Simulation summary

We ran MACE-MPA-0 (machine-learned potential) on Pd3Se2 (R32) (at 7.5 GPa) (remark: without LO-TO splitting) and found that its top optical phonon is 182 cm-1.

We ran PBEsol+U on BaMnZnF6 (P312) (remark: without LO-TO splitting) and found that its top optical phonon is 435 cm-1.

We ran PET-MAD-S 1.6 (machine-learned potential) on In4P3Sb (#38) (-0.75% biaxial strain in the (100) plane) (remark: without LO-TO splitting) and found that its top optical phonon is 312 cm-1.

When Mg6In2N (#225) is calculated with DFT (LDA) (remark: without LO-TO splitting), the top optical phonon is 452 cm-1.

We ran DFT (PBEsol) on ZrMo2CN2 (#44) (remark: without LO-TO splitting) and found that its top optical phonon is 671 cm-1.

We ran MACE-MPA-0 (machine-learned potential) on Sc2TiZn3 (#65) (remark: without LO-TO splitting) and found that its top optical phonon is 216 cm-1.

When Cu2InGaTe4 (#82) (+1.5% biaxial strain in the (110) plane) is calculated with DFT (PBEsol) (remark: without LO-TO splitting), the top optical phonon is 191 cm-1.

We ran MACE-MPA-0 (machine-learned potential) on TiCuB (#63) (-2.25% biaxial strain in the (001) plane, other dimensions held) (remark: without LO-TO splitting) and found that its top optical phonon is 746 cm-1.

We ran BEEF-vdW on Mg2La2Pd (#139) (+3% biaxial strain in the (001) plane) (remark: without LO-TO splitting) and found that its top optical phonon is 209 cm-1.

We ran DFT (PBEsol) on LiNbOsSn (#216) (remark: without LO-TO splitting) and found that its top optical phonon is 411 cm-1.

When MgCu (#123) (on the lattice of MgNi) is calculated with DFT (LDA) (remark: without LO-TO splitting), the top optical phonon is 306 cm-1.

We ran SevenNet-l3i5 (machine-learned potential) on HfZr2 (#191) (-1.5% biaxial strain in the (0001) plane, other dimensions held) (remark: without LO-TO splitting) and found that its top optical phonon is 161 cm-1.

When WRuCo2 (#123) is calculated with BEEF-vdW (remark: without LO-TO splitting), the top optical phonon is 247 cm-1.

We ran DFT (r2SCAN) on ramsdellite-type titania (at 10 GPa) (remark: without LO-TO splitting) and found that its top optical phonon is 922 cm-1. As measured, TiO2 (rutile, P42/mnm) at ambient pressure has a highest zone-centre phonon of 826 cm⁻¹ (B2g, highest Raman-active mode).

We ran rigid-ion Morse (force field) on alpha-strontium metasilicate (+1.6% biaxial strain in the (100) plane, other dimensions held) (remark: without LO-TO splitting) and found that its top optical phonon is 998 cm-1.

When Mg2Al2S3Te2 (P-3m1) (-0.8% biaxial strain in the (0001) plane) is calculated with HSE06+D3 (remark: without LO-TO splitting), the top optical phonon is 579 cm-1.

When Rb2LiBi (#63) is calculated with DFT (r2SCAN) (remark: without LO-TO splitting), the top optical phonon is 412 cm-1.

When MoInO4 (#65) is calculated with DFT (PBEsol) (remark: without LO-TO splitting), the top optical phonon is 775 cm-1.

When Hf4O (#221) is calculated with rev-vdW-DF2 (remark: without LO-TO splitting), the top optical phonon is 458 cm-1.

We ran DFT (r2SCAN) on Hg3SSe2 (#156) (-0.8% uniaxial strain along [11-20]) (remark: without LO-TO splitting) and found that its top optical phonon is 265 cm-1.

When Zr2VMo (Fm-3m) is calculated with MACE-MPA-0 (machine-learned potential) (remark: not the ground state; without LO-TO splitting), the top optical phonon is 158 cm-1.

We ran DFT (PBEsol) on Li2MgCdBiSb (#25) (+1.8% shear strain between [001] and [100]) (remark: without LO-TO splitting) and found that its top optical phonon is 310 cm-1.

When Mg2Cd2HgTe5 (R3m) (-1.2% biaxial strain in the (0001) plane) is calculated with PET-OMat-S (machine-learned potential) (remark: without LO-TO splitting), the top optical phonon is 264 cm-1.

We ran r2SCAN+D3(BJ)-ATM on RhAsTe (P213) (remark: without LO-TO splitting) and found that its top optical phonon is 250 cm-1.

We ran DFT (PBEsol) on Tl2ZrF6 (#164) (at 2.5 GPa) (remark: without LO-TO splitting) and found that its top optical phonon is 575 cm-1.

When NbNi5 (F-43m) (at 6 GPa) is calculated with DFT (PBEsol) (remark: without LO-TO splitting), the top optical phonon is 481 cm-1.

When Ti4ZnInC2 (#187) is calculated with DFT (PBEsol) (remark: without LO-TO splitting), the top optical phonon is 652 cm-1.

When Cd3ZnSe4 (#160) (at 3 GPa) is calculated with PET-OMat-S+D3(BJ) (machine-learned potential) (remark: without LO-TO splitting), the top optical phonon is 237 cm-1.

We ran DFT (LDA) on V2MoN3 (#155) (remark: without LO-TO splitting) and found that its top optical phonon is 673 cm-1.

When InGaAl2Sb4 (#156) is calculated with PET-MAD-S 1.6 (machine-learned potential) (remark: without LO-TO splitting), the top optical phonon is 322 cm-1.

We ran PET-MAD-S 1.6 (machine-learned potential) on BaAlGaSn2 (I-4m2) (remark: doubtful: it relaxed to a cell whose proportions differ from the given one's by over 8%; without LO-TO splitting) and found that its top optical phonon is 222 cm-1.

We ran hybrid DFT (HSE06) on Rb2TaSI5 (I4mm) (remark: without LO-TO splitting) and found that its top optical phonon is 497 cm-1.